Compound, Symmetry, Case, Method, Remark, CBM effective mass [mₑ], experimental value
HfSn3S8, R-3m, +1.5% biaxial strain in the (0001) plane, PBEsol, -, 0.44, -
Y4HfZrO10, Amm2, -, r2SCAN, -, 0.52, -
Zn3SiO5, "P4/nmm, tetragonal", "+1% (001) biaxial strain, out-of-plane dimension fixed", PBE, -, 0.27, -
ordered Si0.5Ge0.5, "P21/m, monoclinic", (001) in-plane biaxial strain of +2%, LDA, doubtful, 0.29, -
GaAl5N6, P31m, -, mBJ, -, 0.32, -
SnZnSSe, R3m, -, PBEsol, -, 0.48, -
Sc2YAlN4, Cm, -, r2SCAN+D3(BJ)-ATM, -, 0.30, -
CaMg2Bi2, "P-3m1, trigonal", -, PBEsol+D3(BJ)-ATM, -, 0.28, -
CdS, P63mc, on the lattice of CdSe, PBEsol, -, 0.10, unstrained CdS (P63mc): electron mass = 0.2 m_e (0 K)
ZrCl4, P2/c, "-3% uniaxial strain along [100], other dimensions held", optB88-vdW, doubtful, 2.09, -
ordered Ge0.75Si0.25O2, "Cmmm, orthorhombic", (100) in-plane biaxial strain of +1%, PBE, -, 0.25, -
ordered Al0.5In1.5O3, "R3, rhombohedral", (10-10) in-plane biaxial strain of -2%, PBE, -, 0.20, -
cubic RbGeBr3, Pm-3m, -, PBEsol, doubtful: the gap is so narrow that the bands may be inverted, 0.05, -
ZnCd5Te6, "P31m, trigonal", -, PBE, -, 0.07, -
CuAu-ordered GaAs0.5P0.5, -, (001) in-plane biaxial strain of -3%, r2SCAN+D3(BJ), -, 0.33, -
MnS, "Cmc21, orthorhombic", +0.75% uniaxial strain parallel to [100], LDA, doubtful, 1.28, -
Cs2NiF6, "Fm-3m, cubic", -, PW91, -, 5.30, -
Sr2TiSnO6, "I4/m, tetragonal", in the Sr2ZrSnO6 lattice, PBE, -, 0.50, -
CuBiBr2I2, P2/m, at 1.5 GPa, LDA, doubtful: the gap is so narrow that the bands may be inverted, 0.34, -
CaAl2HfO6, "P4/mmm, tetragonal", -, PBEsol, -, 0.55, -
ordered GeS0.5Se0.5, "P21/m, monoclinic", -1.5% uniaxial strain parallel to [010], GLLB-SC, -, 0.28, -
YIn2AlO6, "R3, rhombohedral", +1.6% uniaxial strain parallel to [0001], AM05, -, 0.31, -
ilmenite NaBiO3, -, +5.4% shear deformation between [11-20] and [1-100], PBE+D3, -, 0.35, -
SrSc2B2O7, "R32, rhombohedral", -, r2SCAN, -, 0.62, -